Relaxed structures from a DFT study of the etch step *OH + *OH → *O + H2O(g) (H2O forming from OH and a neighbouring OH; once the site has reacted with 2 HCl) on bare hexagonal La2O3(0001)

They can include metastable forms, forms that only their symmetry keeps from distorting, and reference structures, such as a clean host or a free molecule. Many lattices were held, and may come from another functional. Learned potentials proposed many of the starting structures, and made any amorphous part.

A slab (1 Cl, 1 H, 36 La and 54 O atoms), relaxed in r2SCAN+rVV10 with the first 45 atoms held:
92
Lattice="11.7859 0 0 -5.893 10.2069 0 0 0 25" pbc="T T F"
O 1.963 1.134 6
O 5.891 1.134 6
O 9.82 1.134 6
O -0.001 4.536 6
O 3.927 4.536 6
O 7.856 4.536 6
O -1.966 7.938 6
O 1.963 7.938 6
O 5.891 7.938 6
La -0.001 2.267 6.603
La 3.928 2.267 6.603
La 7.856 2.267 6.603
La -1.965 5.67 6.603
La 1.963 5.67 6.603
La 5.892 5.67 6.603
La -3.93 9.072 6.603
La -0.001 9.072 6.603
La 3.928 9.072 6.603
O 3.926 0 8.106
O 7.855 0 8.106
O 11.784 0 8.106
O 1.962 3.402 8.106
O 5.891 3.402 8.106
O 9.819 3.402 8.106
O -0.002 6.805 8.106
O 3.926 6.805 8.106
O 7.855 6.805 8.106
La 1.96 1.131 9.585
La 5.888 1.131 9.585
La 9.817 1.131 9.585
La -0.005 4.533 9.585
La 3.924 4.533 9.585
La 7.853 4.533 9.585
La -1.969 7.936 9.585
La 1.96 7.936 9.585
La 5.888 7.936 9.585
O -0.004 2.265 10.241
O 3.924 2.265 10.241
O 7.853 2.265 10.241
O -1.968 5.668 10.241
O 1.96 5.668 10.241
O 5.889 5.668 10.241
O -3.933 9.07 10.241
O -0.004 9.07 10.241
O 3.924 9.07 10.241
O 1.993 1.132 11.986
O 5.862 1.158 11.977
O 3.927 4.48 11.975
O 7.885 4.534 12.046
O -0.027 4.556 12.033
O 9.814 1.096 12.073
O -1.969 7.928 12.057
O 1.967 7.947 12.096
O 5.869 7.971 12.102
La 7.833 2.247 12.684
La 0.021 2.261 12.688
La 3.922 2.256 12.681
La 2.001 5.633 12.662
La -1.978 5.674 12.663
La 5.869 5.656 12.71
La -3.927 9.099 12.7
La -0.009 9.127 12.675
La 3.908 9.068 12.756
O 7.619 0.173 14.106
O 3.899 6.437 14.104
O 3.925 0.017 14.15
O 0.234 0.271 14.247
O 1.862 3.389 14.219
O 5.944 3.436 14.192
O 0.045 6.79 14.235
O 7.809 6.791 14.204
O -1.833 3.271 14.282
O 3.876 9.01 15.346
La 0.011 4.62 15.625
La -1.932 7.922 15.644
La 1.866 7.871 15.587
La 2.017 1.083 15.725
La 5.92 1.139 15.693
La 9.802 1.136 15.665
La 7.834 4.539 15.702
La 3.933 4.568 15.719
La 5.97 7.954 15.768
O 3.941 2.27 16.244
O -1.969 5.665 16.236
O -3.818 9.035 16.233
O 7.893 2.261 16.317
O 1.947 5.695 16.341
O 0.012 9.063 16.288
O 5.912 5.7 16.36
O 0.046 2.435 16.682
H -0.042 2.056 17.569
Cl 5.275 9.956 17.935

A slab (2 Cl, 2 H, 36 La and 54 O atoms), relaxed in r2SCAN+rVV10 with the first 45 atoms held:
94
Lattice="11.7859 0 0 -5.893 10.2069 0 0 0 25" pbc="T T F"
O 1.963 1.134 6
O 5.891 1.134 6
O 9.82 1.134 6
O -0.001 4.536 6
O 3.927 4.536 6
O 7.856 4.536 6
O -1.966 7.938 6
O 1.963 7.938 6
O 5.891 7.938 6
La -0.001 2.267 6.603
La 3.928 2.267 6.603
La 7.856 2.267 6.603
La -1.965 5.67 6.603
La 1.963 5.67 6.603
La 5.892 5.67 6.603
La -3.93 9.072 6.603
La -0.001 9.072 6.603
La 3.928 9.072 6.603
O 3.926 0 8.106
O 7.855 0 8.106
O 11.784 0 8.106
O 1.962 3.402 8.106
O 5.891 3.402 8.106
O 9.819 3.402 8.106
O -0.002 6.805 8.106
O 3.926 6.805 8.106
O 7.855 6.805 8.106
La 1.96 1.131 9.585
La 5.888 1.131 9.585
La 9.817 1.131 9.585
La -0.005 4.533 9.585
La 3.924 4.533 9.585
La 7.853 4.533 9.585
La -1.969 7.936 9.585
La 1.96 7.936 9.585
La 5.888 7.936 9.585
O -0.004 2.265 10.241
O 3.924 2.265 10.241
O 7.853 2.265 10.241
O -1.968 5.668 10.241
O 1.96 5.668 10.241
O 5.889 5.668 10.241
O -3.933 9.07 10.241
O -0.004 9.07 10.241
O 3.924 9.07 10.241
O 2.034 1.149 12.004
O 5.863 1.146 12.023
O 3.945 4.46 12.003
O 5.83 7.97 12.006
O 9.803 1.118 12.052
O -0.026 4.546 12.086
O 7.871 4.527 12.125
O -1.952 7.924 12.126
O 1.963 7.955 12.052
La 0.033 2.236 12.708
La 7.842 2.23 12.708
La 3.932 2.26 12.67
La 2.005 5.65 12.708
La -1.97 5.668 12.682
La 5.862 5.7 12.728
La -3.974 9.077 12.729
La 0.021 9.099 12.709
La 3.901 9.083 12.703
O 7.595 0.15 14.164
O 7.383 7.072 14.236
O 0.368 0.302 14.273
O 5.959 3.478 14.31
O 3.846 6.324 14.273
O -1.998 10.112 14.309
O -1.673 3.007 14.387
O 1.821 3.478 14.353
O 0.486 6.739 14.392
O -2.075 5.727 15.048
O 3.992 9.027 15.079
La -0.067 4.572 15.576
La 9.811 1.091 15.745
La 1.993 7.961 15.749
La 2.053 1.057 15.761
La 5.945 1.101 15.754
La 4.037 4.494 15.764
La 7.814 4.502 15.788
La -1.96 7.982 15.794
La 5.948 7.903 15.869
O 3.983 2.233 16.289
O 7.898 2.256 16.343
O 0.029 9.038 16.338
O 5.945 5.621 16.496
O -3.862 9.046 16.493
O 0.034 2.263 16.808
O 1.985 5.635 16.811
H -0.051 2.355 17.766
H 1.853 5.661 17.767
Cl -1.63 5.519 17.92
Cl 3.8 9.157 17.994

A slab (2 Cl, 2 H, 36 La and 54 O atoms), relaxed in r2SCAN+rVV10 with the first 45 atoms held:
94
Lattice="11.7859 0 0 -5.893 10.2069 0 0 0 25" pbc="T T F"
O 1.963 1.134 6
O 5.891 1.134 6
O 9.82 1.134 6
O -0.001 4.536 6
O 3.927 4.536 6
O 7.856 4.536 6
O -1.966 7.938 6
O 1.963 7.938 6
O 5.891 7.938 6
La -0.001 2.267 6.603
La 3.928 2.267 6.603
La 7.856 2.267 6.603
La -1.965 5.67 6.603
La 1.963 5.67 6.603
La 5.892 5.67 6.603
La -3.93 9.072 6.603
La -0.001 9.072 6.603
La 3.928 9.072 6.603
O 3.926 0 8.106
O 7.855 0 8.106
O 11.784 0 8.106
O 1.962 3.402 8.106
O 5.891 3.402 8.106
O 9.819 3.402 8.106
O -0.002 6.805 8.106
O 3.926 6.805 8.106
O 7.855 6.805 8.106
La 1.96 1.131 9.585
La 5.888 1.131 9.585
La 9.817 1.131 9.585
La -0.005 4.533 9.585
La 3.924 4.533 9.585
La 7.853 4.533 9.585
La -1.969 7.936 9.585
La 1.96 7.936 9.585
La 5.888 7.936 9.585
O -0.004 2.265 10.241
O 3.924 2.265 10.241
O 7.853 2.265 10.241
O -1.968 5.668 10.241
O 1.96 5.668 10.241
O 5.889 5.668 10.241
O -3.933 9.07 10.241
O -0.004 9.07 10.241
O 3.924 9.07 10.241
O 2.022 1.155 12.032
O 3.935 4.467 12.033
O -0.058 4.565 11.997
O 7.899 4.565 12.013
O -1.973 7.88 12.013
O 5.866 1.144 12.052
O 9.809 1.132 12.09
O 1.955 7.943 12.091
O 5.858 7.953 12.115
La 0.028 2.289 12.707
La 7.83 2.295 12.684
La 1.955 5.628 12.707
La 5.883 5.636 12.717
La -1.964 5.665 12.662
La -3.909 9.091 12.717
La -0.042 9.075 12.684
La 3.897 9.086 12.682
La 3.943 2.254 12.752
O 6.182 3.581 14.135
O -1.981 9.859 14.135
O 7.624 0.13 14.223
O 0.317 0.434 14.322
O -1.826 3.313 14.324
O 1.624 3.594 14.312
O 3.707 6.305 14.323
O 0.142 6.72 14.325
O 7.728 6.871 14.289
O 4.046 8.999 15.038
O 3.998 2.223 15.331
La 9.765 1.092 15.646
La 1.968 8.001 15.646
La 5.998 1.069 15.684
La 7.821 4.522 15.741
La -0.073 4.573 15.702
La -1.976 7.969 15.741
La 1.973 1.126 15.793
La 3.934 4.524 15.795
La 5.969 7.887 15.818
O 7.879 2.248 16.33
O -1.998 5.685 16.255
O 0.022 9.057 16.329
O 5.883 5.65 16.43
O -3.922 9.082 16.428
O -0.176 2.232 16.759
O 1.901 5.833 16.759
H 0.049 2.299 17.697
H 1.956 5.608 17.698
Cl 3.691 9.2 17.889
Cl 2.564 3.049 18.039

A slab (2 Cl, 2 H, 36 La and 54 O atoms), relaxed in r2SCAN+rVV10 with the first 45 atoms held:
94
Lattice="11.7859 0 0 -5.893 10.2069 0 0 0 25" pbc="T T F"
O 1.963 1.134 6
O 5.891 1.134 6
O 9.82 1.134 6
O -0.001 4.536 6
O 3.927 4.536 6
O 7.856 4.536 6
O -1.966 7.938 6
O 1.963 7.938 6
O 5.891 7.938 6
La -0.001 2.267 6.603
La 3.928 2.267 6.603
La 7.856 2.267 6.603
La -1.965 5.67 6.603
La 1.963 5.67 6.603
La 5.892 5.67 6.603
La -3.93 9.072 6.603
La -0.001 9.072 6.603
La 3.928 9.072 6.603
O 3.926 0 8.106
O 7.855 0 8.106
O 11.784 0 8.106
O 1.962 3.402 8.106
O 5.891 3.402 8.106
O 9.819 3.402 8.106
O -0.002 6.805 8.106
O 3.926 6.805 8.106
O 7.855 6.805 8.106
La 1.96 1.131 9.585
La 5.888 1.131 9.585
La 9.817 1.131 9.585
La -0.005 4.533 9.585
La 3.924 4.533 9.585
La 7.853 4.533 9.585
La -1.969 7.936 9.585
La 1.96 7.936 9.585
La 5.888 7.936 9.585
O -0.004 2.265 10.241
O 3.924 2.265 10.241
O 7.853 2.265 10.241
O -1.968 5.668 10.241
O 1.96 5.668 10.241
O 5.889 5.668 10.241
O -3.933 9.07 10.241
O -0.004 9.07 10.241
O 3.924 9.07 10.241
O 7.874 4.507 11.946
O 9.803 1.133 12.033
O 5.852 1.171 11.979
O 3.917 4.45 12.028
O -0.024 4.597 11.982
O -1.99 7.923 12.039
O 2.005 1.133 12.124
O 2 7.908 12.193
O 5.892 8.004 12.281
La 1.989 5.587 12.649
La -0.01 2.328 12.691
La 7.816 2.258 12.683
La 5.918 5.605 12.701
La -2.016 5.657 12.676
La -0.006 9.131 12.668
La 3.962 2.233 12.791
La -3.857 9.093 12.762
La 3.896 9.152 12.769
O 7.655 0.181 14.088
O -1.697 10.04 14.119
O 6.093 3.503 14.152
O 1.616 3.577 14.248
O 3.971 6.408 14.226
O 7.891 6.375 14.243
O -0.076 0.664 14.382
O -1.911 3.477 14.382
O -0.168 6.716 14.363
O -4.005 8.994 15.322
O 3.868 8.994 15.412
La 1.892 7.82 15.494
O 3.841 2.293 15.553
La 5.882 1.05 15.742
La 7.765 4.45 15.718
La 0.015 4.615 15.66
La 3.885 4.589 15.734
La 5.846 7.775 15.664
La -1.892 8.078 15.709
La 1.846 1.074 15.792
La 9.806 1.113 15.762
O 0.152 8.989 16.245
O 7.828 2.189 16.384
O 1.926 5.699 16.397
O 5.864 5.621 16.47
O -2.028 5.762 16.806
O -0.019 2.505 16.869
H -0.038 2.177 17.778
H -2.004 5.766 17.771
Cl 5.723 9.828 17.792
Cl -2.226 10.197 17.8

A slab (2 Cl, 2 H, 36 La and 54 O atoms), relaxed in r2SCAN+rVV10 with the first 45 atoms held:
94
Lattice="11.7859 0 0 -5.893 10.2069 0 0 0 25" pbc="T T F"
O 1.963 1.134 6
O 5.891 1.134 6
O 9.82 1.134 6
O -0.001 4.536 6
O 3.927 4.536 6
O 7.856 4.536 6
O -1.966 7.938 6
O 1.963 7.938 6
O 5.891 7.938 6
La -0.001 2.267 6.603
La 3.928 2.267 6.603
La 7.856 2.267 6.603
La -1.965 5.67 6.603
La 1.963 5.67 6.603
La 5.892 5.67 6.603
La -3.93 9.072 6.603
La -0.001 9.072 6.603
La 3.928 9.072 6.603
O 3.926 0 8.106
O 7.855 0 8.106
O 11.784 0 8.106
O 1.962 3.402 8.106
O 5.891 3.402 8.106
O 9.819 3.402 8.106
O -0.002 6.805 8.106
O 3.926 6.805 8.106
O 7.855 6.805 8.106
La 1.96 1.131 9.585
La 5.888 1.131 9.585
La 9.817 1.131 9.585
La -0.005 4.533 9.585
La 3.924 4.533 9.585
La 7.853 4.533 9.585
La -1.969 7.936 9.585
La 1.96 7.936 9.585
La 5.888 7.936 9.585
O -0.004 2.265 10.241
O 3.924 2.265 10.241
O 7.853 2.265 10.241
O -1.968 5.668 10.241
O 1.96 5.668 10.241
O 5.889 5.668 10.241
O -3.933 9.07 10.241
O -0.004 9.07 10.241
O 3.924 9.07 10.241
O 7.872 4.501 11.948
O 9.738 1.148 11.983
O 5.893 1.15 12.048
O 0.006 4.55 12.03
O -2.001 7.948 11.989
O 5.96 7.997 12.028
O 1.993 1.1 12.121
O 3.874 4.493 12.231
O 1.973 7.887 12.199
La -0.058 2.234 12.689
La 7.826 2.3 12.67
La 1.915 5.628 12.727
La -2 5.678 12.69
La 5.955 5.688 12.695
La -0.049 9.064 12.674
La 3.993 9.104 12.673
La 3.949 2.196 12.782
La -3.884 9.063 12.777
O -1.709 10.013 14.117
O 11.438 0.225 14.21
O 6.156 3.655 14.179
O 7.911 6.527 14.205
O 4.313 6.971 14.223
O 7.879 0.032 14.266
O -0.445 6.75 14.3
O 1.394 3.135 14.366
O -1.898 3.506 14.373
O 2.011 5.756 15.304
O 3.96 2.341 15.354
La 2.037 8.061 15.518
O -4.023 9.141 15.537
La 0.041 4.556 15.645
La 4.035 4.634 15.643
La 9.694 1.097 15.709
La 7.786 4.519 15.712
La 5.813 7.924 15.749
La -1.918 8.076 15.726
La 5.881 1.04 15.782
La 1.95 1.259 15.8
O 0.145 8.983 16.257
O 7.764 2.253 16.35
O 3.884 9.079 16.42
O 5.893 5.679 16.482
O -0.209 2.184 16.822
O -1.962 5.736 16.846
H 0.041 2.391 17.731
Cl 3.76 0.187 17.819
Cl 2.159 3.812 17.774
H -1.968 5.718 17.811

A slab (2 Cl, 2 H, 36 La and 54 O atoms), relaxed in r2SCAN+rVV10 with the first 45 atoms held:
94
Lattice="11.7859 0 0 -5.893 10.2069 0 0 0 25" pbc="T T F"
O 1.963 1.134 6
O 5.891 1.134 6
O 9.82 1.134 6
O -0.001 4.536 6
O 3.927 4.536 6
O 7.856 4.536 6
O -1.966 7.938 6
O 1.963 7.938 6
O 5.891 7.938 6
La -0.001 2.267 6.603
La 3.928 2.267 6.603
La 7.856 2.267 6.603
La -1.965 5.67 6.603
La 1.963 5.67 6.603
La 5.892 5.67 6.603
La -3.93 9.072 6.603
La -0.001 9.072 6.603
La 3.928 9.072 6.603
O 3.926 0 8.106
O 7.855 0 8.106
O 11.784 0 8.106
O 1.962 3.402 8.106
O 5.891 3.402 8.106
O 9.819 3.402 8.106
O -0.002 6.805 8.106
O 3.926 6.805 8.106
O 7.855 6.805 8.106
La 1.96 1.131 9.585
La 5.888 1.131 9.585
La 9.817 1.131 9.585
La -0.005 4.533 9.585
La 3.924 4.533 9.585
La 7.853 4.533 9.585
La -1.969 7.936 9.585
La 1.96 7.936 9.585
La 5.888 7.936 9.585
O -0.004 2.265 10.241
O 3.924 2.265 10.241
O 7.853 2.265 10.241
O -1.968 5.668 10.241
O 1.96 5.668 10.241
O 5.889 5.668 10.241
O -3.933 9.07 10.241
O -0.004 9.07 10.241
O 3.924 9.07 10.241
O 1.972 1.092 12.02
O 0.028 4.552 12.024
O 3.885 4.55 12.017
O 1.956 7.894 12.018
O -1.997 7.966 12.019
O 5.965 7.98 12.001
O 5.884 1.128 12.144
O 9.765 1.146 12.097
O 7.84 4.481 12.096
La -0.006 2.268 12.702
La 3.894 2.305 12.694
La 7.838 2.257 12.734
La -1.967 5.665 12.702
La 1.957 5.666 12.686
La 5.868 5.69 12.722
La 0.014 9.022 12.695
La 3.934 9.041 12.722
La -3.914 9.08 12.661
O 5.54 3.635 14.226
O 4.372 7.059 14.197
O 1.989 9.783 14.228
O 3.956 0.013 14.265
O 11.661 0.198 14.335
O 1.784 3.051 14.268
O -1.614 3.604 14.317
O 7.971 6.594 14.334
O -0.39 6.826 14.265
O 2.077 5.733 15.061
O 7.772 2.218 15.243
La 5.768 1.059 15.616
La 0.108 4.597 15.619
La 1.998 1.11 15.709
La 9.795 1.094 15.73
La 7.812 4.532 15.73
La -1.966 7.978 15.71
La 3.981 4.515 15.822
La 5.84 7.908 15.84
La 1.972 7.993 15.823
O -3.948 9.06 16.223
O 3.94 2.229 16.367
O -0.027 9.1 16.371
O 5.927 5.622 16.474
O 3.904 9.125 16.474
O 0.086 2.266 16.733
O -1.922 5.746 16.733
H -0.183 2.43 17.647
H -1.914 5.431 17.648
Cl 9.025 2.944 17.968
Cl 1.743 5.549 17.957

A slab (2 Cl, 2 H, 36 La and 54 O atoms), relaxed in r2SCAN+rVV10 with the first 45 atoms held:
94
Lattice="11.7859 0 0 -5.893 10.2069 0 0 0 25" pbc="T T F"
O 1.963 1.134 6
O 5.891 1.134 6
O 9.82 1.134 6
O -0.001 4.536 6
O 3.927 4.536 6
O 7.856 4.536 6
O -1.966 7.938 6
O 1.963 7.938 6
O 5.891 7.938 6
La -0.001 2.267 6.603
La 3.928 2.267 6.603
La 7.856 2.267 6.603
La -1.965 5.67 6.603
La 1.963 5.67 6.603
La 5.892 5.67 6.603
La -3.93 9.072 6.603
La -0.001 9.072 6.603
La 3.928 9.072 6.603
O 3.926 0 8.106
O 7.855 0 8.106
O 11.784 0 8.106
O 1.962 3.402 8.106
O 5.891 3.402 8.106
O 9.819 3.402 8.106
O -0.002 6.805 8.106
O 3.926 6.805 8.106
O 7.855 6.805 8.106
La 1.96 1.131 9.585
La 5.888 1.131 9.585
La 9.817 1.131 9.585
La -0.005 4.533 9.585
La 3.924 4.533 9.585
La 7.853 4.533 9.585
La -1.969 7.936 9.585
La 1.96 7.936 9.585
La 5.888 7.936 9.585
O -0.004 2.265 10.241
O 3.924 2.265 10.241
O 7.853 2.265 10.241
O -1.968 5.668 10.241
O 1.96 5.668 10.241
O 5.889 5.668 10.241
O -3.933 9.07 10.241
O -0.004 9.07 10.241
O 3.924 9.07 10.241
O 9.818 1.157 11.934
O 1.95 1.134 12.02
O 5.891 1.151 12.027
O 0.016 4.511 11.968
O 7.833 4.494 11.97
O 3.922 4.543 12.055
O 5.929 7.94 12.136
O 1.926 7.914 12.198
O -1.965 7.967 12.199
La 1.936 5.605 12.646
La -0.025 2.248 12.693
La 7.873 2.241 12.685
La 3.91 2.254 12.705
La -1.981 5.599 12.68
La 5.923 5.643 12.701
La 3.937 9.155 12.703
La -3.93 9.14 12.755
La -0.007 9.163 12.753
O 8.091 0.174 14.051
O 3.918 0.28 14.126
O 11.526 0.251 14.202
O -1.889 3.402 14.307
O 1.787 3.373 14.254
O 5.936 3.439 14.263
O 8.051 6.297 14.281
O -0.172 6.409 14.284
O 3.982 6.718 14.267
O -3.974 8.924 15.281
O 0.066 9 15.394
La 2.015 7.788 15.47
La -1.949 7.866 15.528
La 9.747 1.031 15.746
La 7.757 4.435 15.735
La 0.077 4.497 15.651
La 3.946 4.556 15.721
La 2.055 1.004 15.825
La 5.79 1.119 15.761
La 5.778 7.894 15.814
O 3.759 8.97 16.207
O 3.876 2.348 16.254
O 1.963 5.644 16.326
O 7.788 2.168 16.353
O 5.881 5.655 16.427
O -0.009 2.35 16.742
O -1.964 5.678 16.796
H 0.024 1.902 17.602
Cl -1.868 9.754 17.715
H -1.949 5.749 17.759
Cl -5.506 9.849 17.946

A slab (2 Cl, 2 H, 36 La and 54 O atoms), relaxed in r2SCAN+rVV10 with the first 45 atoms held:
94
Lattice="11.7859 0 0 -5.893 10.2069 0 0 0 25" pbc="T T F"
O 1.963 1.134 6
O 5.891 1.134 6
O 9.82 1.134 6
O -0.001 4.536 6
O 3.927 4.536 6
O 7.856 4.536 6
O -1.966 7.938 6
O 1.963 7.938 6
O 5.891 7.938 6
La -0.001 2.267 6.603
La 3.928 2.267 6.603
La 7.856 2.267 6.603
La -1.965 5.67 6.603
La 1.963 5.67 6.603
La 5.892 5.67 6.603
La -3.93 9.072 6.603
La -0.001 9.072 6.603
La 3.928 9.072 6.603
O 3.926 0 8.106
O 7.855 0 8.106
O 11.784 0 8.106
O 1.962 3.402 8.106
O 5.891 3.402 8.106
O 9.819 3.402 8.106
O -0.002 6.805 8.106
O 3.926 6.805 8.106
O 7.855 6.805 8.106
La 1.96 1.131 9.585
La 5.888 1.131 9.585
La 9.817 1.131 9.585
La -0.005 4.533 9.585
La 3.924 4.533 9.585
La 7.853 4.533 9.585
La -1.969 7.936 9.585
La 1.96 7.936 9.585
La 5.888 7.936 9.585
O -0.004 2.265 10.241
O 3.924 2.265 10.241
O 7.853 2.265 10.241
O -1.968 5.668 10.241
O 1.96 5.668 10.241
O 5.889 5.668 10.241
O -3.933 9.07 10.241
O -0.004 9.07 10.241
O 3.924 9.07 10.241
O 9.8 1.166 11.948
O 1.954 1.111 12.026
O 5.899 1.111 12.035
O 0.008 4.516 11.978
O 7.862 4.491 11.977
O 3.903 4.553 12.076
O 1.923 7.937 12.087
O 5.931 7.945 12.125
O -1.96 7.975 12.151
La 1.917 5.662 12.645
La -0.019 2.251 12.696
La 3.936 2.261 12.678
La 7.845 2.253 12.681
La -1.978 5.64 12.684
La 5.949 5.626 12.7
La 3.926 9.132 12.653
La -3.922 9.107 12.754
La 0.005 9.107 12.77
O 8.083 0.09 14.094
O 5.905 3.403 14.143
O 11.526 0.215 14.192
O 3.879 0.283 14.156
O -0.042 6.497 14.168
O 7.942 6.469 14.161
O 3.907 6.863 14.218
O 1.792 3.276 14.322
O -1.843 3.365 14.314
O -4.027 8.995 15.544
O 0.065 9.01 15.508
La 9.682 1.05 15.635
La 3.917 4.571 15.646
La 2.045 7.872 15.59
La 5.76 7.893 15.615
La 2.166 1.089 15.714
La 0.002 4.639 15.654
La -1.977 7.875 15.654
La 5.808 1.144 15.754
La 7.826 4.52 15.791
O 7.78 2.209 16.276
O 3.947 2.409 16.256
O 1.969 5.684 16.292
O 5.849 5.686 16.262
O 3.881 9.036 16.354
O -1.898 5.732 16.466
Cl -0.021 2.22 17.429
Cl -1.945 9.892 17.776
H -2.55 5.128 17.968
O 8.445 4.672 18.357
H 8.763 3.882 18.805

A slab (2 Cl, 36 La and 53 O atoms), relaxed in r2SCAN+rVV10 with the first 45 atoms held:
91
Lattice="11.7859 0 0 -5.893 10.2069 0 0 0 25" pbc="T T F"
O 1.963 1.134 6
O 5.891 1.134 6
O 9.82 1.134 6
O -0.001 4.536 6
O 3.927 4.536 6
O 7.856 4.536 6
O -1.966 7.938 6
O 1.963 7.938 6
O 5.891 7.938 6
La -0.001 2.267 6.603
La 3.928 2.267 6.603
La 7.856 2.267 6.603
La -1.965 5.67 6.603
La 1.963 5.67 6.603
La 5.892 5.67 6.603
La -3.93 9.072 6.603
La -0.001 9.072 6.603
La 3.928 9.072 6.603
O 3.926 0 8.106
O 7.855 0 8.106
O 11.784 0 8.106
O 1.962 3.402 8.106
O 5.891 3.402 8.106
O 9.819 3.402 8.106
O -0.002 6.805 8.106
O 3.926 6.805 8.106
O 7.855 6.805 8.106
La 1.96 1.131 9.585
La 5.888 1.131 9.585
La 9.817 1.131 9.585
La -0.005 4.533 9.585
La 3.924 4.533 9.585
La 7.853 4.533 9.585
La -1.969 7.936 9.585
La 1.96 7.936 9.585
La 5.888 7.936 9.585
O -0.004 2.265 10.241
O 3.924 2.265 10.241
O 7.853 2.265 10.241
O -1.968 5.668 10.241
O 1.96 5.668 10.241
O 5.889 5.668 10.241
O -3.933 9.07 10.241
O -0.004 9.07 10.241
O 3.924 9.07 10.241
O 7.893 4.506 11.94
O 5.894 1.128 12.026
O 9.785 1.137 11.976
O -0.02 4.556 11.98
O -1.964 7.937 12.04
O 1.991 1.112 12.14
O 3.879 4.503 12.103
O 1.963 7.932 12.073
O 5.899 7.989 12.109
La 3.981 2.24 12.739
La -0.036 2.282 12.706
La 7.839 2.289 12.679
La 1.91 5.648 12.653
La 5.949 5.631 12.677
La -1.997 5.665 12.679
La -3.886 9.04 12.746
La -0.019 9.084 12.707
La 3.917 9.125 12.654
O 6.075 3.528 14.054
O 7.841 6.538 14.061
O -1.831 10.162 14.111
O 7.935 0.059 14.194
O -0.028 6.695 14.201
O 3.96 6.791 14.233
O 11.55 0.316 14.275
O -1.914 3.374 14.288
O 1.584 3.412 14.285
O -4.025 9.006 15.539
La 2.051 1.088 15.571
O 3.934 2.383 15.639
La 3.92 4.655 15.62
La 2.009 7.908 15.621
La 5.775 7.881 15.614
La 9.659 1.068 15.662
La 7.84 4.543 15.698
La -0.03 4.698 15.662
La 5.858 1.071 15.774
La -1.93 7.978 15.759
O 0.114 8.996 16.122
O 7.765 2.256 16.316
O -2.002 5.745 16.329
O 1.969 5.696 16.303
O 5.865 5.685 16.335
O 3.903 9.045 16.313
Cl 0.027 2.243 17.376
Cl 3.704 0.071 17.77

A slab (2 Cl, 36 La and 53 O atoms), relaxed in r2SCAN+rVV10 with the first 45 atoms held:
91
Lattice="11.7859 0 0 -5.893 10.2069 0 0 0 25" pbc="T T F"
O 1.963 1.134 6
O 5.892 1.134 6
O 9.82 1.134 6
O -0.001 4.536 6
O 3.927 4.536 6
O 7.856 4.536 6
O -1.966 7.938 6
O 1.963 7.938 6
O 5.892 7.938 6
La -0.001 2.267 6.603
La 3.928 2.267 6.603
La 7.856 2.267 6.603
La -1.965 5.67 6.603
La 1.963 5.67 6.603
La 5.892 5.67 6.603
La -3.93 9.072 6.603
La -0.001 9.072 6.603
La 3.928 9.072 6.603
O 3.926 0 8.106
O 7.855 0 8.106
O 11.784 0 8.106
O 1.962 3.402 8.106
O 5.891 3.402 8.106
O 9.82 3.402 8.106
O -0.002 6.805 8.106
O 3.926 6.805 8.106
O 7.855 6.805 8.106
La 1.96 1.131 9.585
La 5.888 1.131 9.585
La 9.817 1.131 9.585
La -0.005 4.533 9.585
La 3.924 4.533 9.585
La 7.853 4.533 9.585
La -1.969 7.936 9.585
La 1.96 7.936 9.585
La 5.888 7.936 9.585
O -0.004 2.265 10.241
O 3.924 2.265 10.241
O 7.853 2.265 10.241
O -1.968 5.668 10.241
O 1.96 5.668 10.241
O 5.889 5.668 10.241
O -3.933 9.07 10.241
O -0.004 9.07 10.241
O 3.924 9.07 10.241
O 7.897 4.509 11.94
O 5.891 1.128 12.034
O 9.786 1.134 11.979
O -0.023 4.559 11.978
O -1.964 7.934 12.03
O 1.994 1.112 12.144
O 3.88 4.499 12.106
O 1.966 7.933 12.071
O 5.895 7.992 12.105
La 3.978 2.241 12.745
La -0.035 2.284 12.706
La 7.839 2.291 12.678
La 1.909 5.648 12.653
La 5.95 5.633 12.676
La -1.997 5.669 12.678
La -3.884 9.035 12.742
La -0.021 9.078 12.706
La 3.916 9.123 12.653
O 6.096 3.54 14.055
O 7.833 6.56 14.053
O -1.843 10.123 14.115
O 7.929 0.062 14.197
O -0.021 6.706 14.196
O 3.957 6.782 14.23
O 11.571 0.321 14.283
O -1.913 3.368 14.289
O 1.569 3.428 14.279
La 2.039 1.083 15.569
O 3.931 2.381 15.57
La 3.917 4.659 15.615
La 2.006 7.911 15.621
La 5.778 7.881 15.616
O -4.03 9.005 15.598
La 9.659 1.072 15.659
La 7.837 4.544 15.696
La -0.032 4.703 15.659
La 5.862 1.073 15.766
La -1.93 7.993 15.771
O 0.117 9.003 16.136
O 7.765 2.258 16.318
O 1.969 5.698 16.305
O 5.863 5.683 16.336
O -2.006 5.75 16.317
O 3.903 9.049 16.304
Cl 0.024 2.251 17.374
Cl 3.724 0.13 17.769
